DFT results

rock-salt PbSe in Fm-3m, interstitial As / HSE06 / nearest-neighbour As–Se distance, charge state +3: 2.46 Å / nearest-neighbour As–Se distance, charge state +1: 2.54 Å / nearest-neighbour As–Se distance, charge state -1: 2.32 Å
MgSe$_{8}$Zn$_{7}$ in F$\bar{4}$3m, cubic, point defect As$_\text{Mg}$, atomically ordered alloy / DD-RSH-CAM / nearest-neighbour As–Se distance, charge state 0: 2.56 Å / As off-site displacement, q = 0: 0.79 Å / nearest-neighbour As–Zn distance, charge state -1: 2.54 Å / As off-site displacement, q = -1: 0.85 Å